tetragonal CaIr2Ge2 (calcium iridium germanide) [I4/mmm, no. 139], cell and coordinates from the r²SCAN meta-GGA by LAK + Boltzmann transport with a constant mean free path (remark: not checked against measurements) => three-axis average of the transverse orbital MR at a field-mean free path product of 100 T nm 0.46 %, three-axis average of the transverse orbital MR at a field-mean free path product of 1000 T nm 16 %, longitudinal orbital magnetoresistance Δρ/ρ at Bℓ = 100 T nm, averaged over three axes 0.17 %, longitudinal orbital magnetoresistance Δρ/ρ at Bℓ = 1000 T nm, averaged over three axes 7.5 %
tetragonal intermetallic Y2Cu2In [P4/mbm, no. 127], cell and coordinates from the r²SCAN meta-GGA by LAK + Boltzmann transport with a constant mean free path (remark: not checked against measurements) => three-axis average of the transverse orbital MR at a field-mean free path product of 100 T nm 2.8 %, three-axis average of the transverse orbital MR at a field-mean free path product of 1000 T nm 44 %, longitudinal orbital magnetoresistance Δρ/ρ at Bℓ = 100 T nm, averaged over three axes 1.1 %, longitudinal orbital magnetoresistance Δρ/ρ at Bℓ = 1000 T nm, averaged over three axes 15 %
tetragonal intermetallic Zr2Zn [I4/mmm, no. 139], cell and coordinates from the r²SCAN meta-GGA by LAK + Boltzmann transport with a constant mean free path (remark: not checked against measurements; the lattice has imaginary phonons at 295 K in one or more functionals) => three-axis average of the transverse orbital MR at a field-mean free path product of 100 T nm 0.84 %, three-axis average of the transverse orbital MR at a field-mean free path product of 1000 T nm 34 %, longitudinal orbital magnetoresistance Δρ/ρ at Bℓ = 100 T nm, averaged over three axes 0.41 %, longitudinal orbital magnetoresistance Δρ/ρ at Bℓ = 1000 T nm, averaged over three axes 18 %
SrHg2In2 [I4/mmm], r2SCAN structure by HSE06 + Boltzmann transport with a constant mean free path (remark: not checked against measurements) => three-axis average of the transverse orbital MR at a field-mean free path product of 100 T nm 2.2 %, three-axis average of the transverse orbital MR at a field-mean free path product of 1000 T nm 54 %, longitudinal orbital magnetoresistance Δρ/ρ at Bℓ = 100 T nm, averaged over three axes 0.79 %, longitudinal orbital magnetoresistance Δρ/ρ at Bℓ = 1000 T nm, averaged over three axes 14 %
tetragonal ZrCuSi2 (zirconium copper silicide) [P4/nmm, no. 129], cell and coordinates from the r²SCAN meta-GGA by PBEsol + Boltzmann transport with a constant mean free path (remark: not checked against measurements) => three-axis average of the transverse orbital MR at a field-mean free path product of 100 T nm 2.1 %, three-axis average of the transverse orbital MR at a field-mean free path product of 1000 T nm 51 %, longitudinal orbital magnetoresistance Δρ/ρ at Bℓ = 100 T nm, averaged over three axes 1.1 %, longitudinal orbital magnetoresistance Δρ/ρ at Bℓ = 1000 T nm, averaged over three axes 17 %
MgZn2-type Pb2K, cell and coordinates from the r²SCAN meta-GGA by r²SCAN + Boltzmann transport with a constant mean free path (remark: not checked against measurements) => three-axis average of the transverse orbital MR at a field-mean free path product of 100 T nm 2.4 %, three-axis average of the transverse orbital MR at a field-mean free path product of 1000 T nm 58 %, longitudinal orbital magnetoresistance Δρ/ρ at Bℓ = 100 T nm, averaged over three axes 0.72 %, longitudinal orbital magnetoresistance Δρ/ρ at Bℓ = 1000 T nm, averaged over three axes 14 %
filled skutterudite Fe4LaP12, cell and coordinates from the r²SCAN meta-GGA by r²SCAN + Boltzmann transport with a constant mean free path (remark: not checked against measurements) => three-axis average of the transverse orbital MR at a field-mean free path product of 100 T nm 0.82 %, three-axis average of the transverse orbital MR at a field-mean free path product of 1000 T nm 29 %, longitudinal orbital magnetoresistance Δρ/ρ at Bℓ = 100 T nm, averaged over three axes 0.50 %, longitudinal orbital magnetoresistance Δρ/ρ at Bℓ = 1000 T nm, averaged over three axes 13 %
V [Im-3m], r2SCAN structure by r²SCAN + Boltzmann transport with a constant mean free path (remark: not checked against measurements) => three-axis average of the transverse orbital MR at a field-mean free path product of 100 T nm 0.15 %, three-axis average of the transverse orbital MR at a field-mean free path product of 1000 T nm 8.2 %, longitudinal orbital magnetoresistance Δρ/ρ at Bℓ = 100 T nm, averaged over three axes 0.067 %, longitudinal orbital magnetoresistance Δρ/ρ at Bℓ = 1000 T nm, averaged over three axes 2.5 %
orthorhombic SrZnSb2 (strontium zinc antimonide) [Pnma, no. 62], r2SCAN-relaxed structure, b < c < a by LAK + Boltzmann transport with a constant mean free path (remark: not checked against measurements; without dispersion, so weakly bound layers or chains may lie too far apart; its Fermi surface is small, so slight doping could change this greatly) => three-axis average of the transverse orbital MR at a field-mean free path product of 100 T nm 7.9 %, three-axis average of the transverse orbital MR at a field-mean free path product of 1000 T nm 200 %, longitudinal orbital magnetoresistance Δρ/ρ at Bℓ = 100 T nm, averaged over three axes 0.93 %, longitudinal orbital magnetoresistance Δρ/ρ at Bℓ = 1000 T nm, averaged over three axes 10 %
tetragonal LaIrAs (lanthanum iridium arsenide) [I41md, no. 109], cell and coordinates from the r²SCAN meta-GGA by PBEsol + Boltzmann transport with a constant mean free path (remark: not checked against measurements) => three-axis average of the transverse orbital MR at a field-mean free path product of 100 T nm 1.7 %, three-axis average of the transverse orbital MR at a field-mean free path product of 1000 T nm 46 %, longitudinal orbital magnetoresistance Δρ/ρ at Bℓ = 100 T nm, averaged over three axes 0.49 %, longitudinal orbital magnetoresistance Δρ/ρ at Bℓ = 1000 T nm, averaged over three axes 9.8 %
simple cubic antimony, cell and coordinates from the r²SCAN meta-GGA by PBEsol + Boltzmann transport with a constant mean free path (remark: not checked against measurements; without dispersion, so weakly bound layers or chains may lie too far apart; the lattice has imaginary phonons at 295 K in one or more functionals) => three-axis average of the transverse orbital MR at a field-mean free path product of 100 T nm 1.0 %, three-axis average of the transverse orbital MR at a field-mean free path product of 1000 T nm 25 %, longitudinal orbital magnetoresistance Δρ/ρ at Bℓ = 100 T nm, averaged over three axes 0.20 %, longitudinal orbital magnetoresistance Δρ/ρ at Bℓ = 1000 T nm, averaged over three axes 5.2 %
tetragonal dizirconium silicide [I4/mcm, no. 140], cell and coordinates from the r²SCAN meta-GGA by HSE06 + Boltzmann transport with a constant mean free path (remark: not checked against measurements) => three-axis average of the transverse orbital MR at a field-mean free path product of 100 T nm 2.3 %, three-axis average of the transverse orbital MR at a field-mean free path product of 1000 T nm 68 %, longitudinal orbital magnetoresistance Δρ/ρ at Bℓ = 100 T nm, averaged over three axes 0.84 %, longitudinal orbital magnetoresistance Δρ/ρ at Bℓ = 1000 T nm, averaged over three axes 15 %